Calculated properties

Q: What does HSE06 give for Hf on In's site next to a vacancy of In in bixbyite In2O3 (space group Ia-3) (charge -1, spin 1/2, on the In site with 6 O at a mean 2.18 Å and the In site with 6 O at a mean 2.19 Å, about C1 symmetry, nucleus: In with 6 O at 2.10 to 2.27 Å, 2.22 Å from the atom with the most spin) (remark: this charge is never the stable one; the sign means little, as η is near 1)?
A: The quadrupolar coupling constant C$_{Q}$ of ¹¹⁵In is 193 MHz and the quadrupolar asymmetry parameter η$_{Q}$ is 0.99.

Task: estimate the r²SCAN on HSE06 geometries result for substitutional magnesium on the zinc site adjacent to substitutional lithium on the zinc site in InGaZnO$_{4}$ (space group P2/m) (Ga and Zn ordered in rows, charge 0, spin 1/2, about C1 symmetry, nucleus: In with 6 O at 2.14 to 2.26 Å, 3.11 Å from the atom with the most spin).
Answer: quadrupolar coupling constant C$_{Q}$ of ¹¹⁵In 200 MHz and N↑ − N↓ in the atom's Voronoi cell -0.003 electrons